Simulation summary

Ag2Pd5Sc (space group I4/mmm, no. 139), (100) facet, 6.0 Å thick film by r²SCAN+D3(BJ) => electron work function 4.44 eV
ZnCaP (space group C2/m, no. 12), (100) facet, 9.6 Å thick film by N12 => electron work function 2.79 eV
Ta3AsP2 (space group P-6m2, no. 187), (11-20) facet, 5.0 Å thick film by HISS => electron work function 4.47 eV
TeAsCl (space group P63mc, no. 186), two-dimensional (2D) nanosheet, thickness of 3 layers by DFT (LDA) (remark: doubtful) => electron work function 7.18 eV
Al3AgTa2 (space group P63/mmc, no. 194), (10-10) facet, 13.4 Å thick film by DFT-r2SCAN => electron work function 4.27 eV
MoAg2Br6, neutral Ag monovacancy (V_Ag) in a sheet, 36 atoms per supercell by HSE03 (remark: doubtful: this k-mesh is coarse for a metal) => electron work function 6.76 eV
PtZrGe (space group Pnma, no. 62), (001) facet, 15.3 Å thick film by DFT-HSE06 => electron work function 4.13 eV
CoZrSi (space group Pnma, no. 62), (100) facet, 12.8 Å thick film by r²SCAN+rVV10 => electron work function 4.85 eV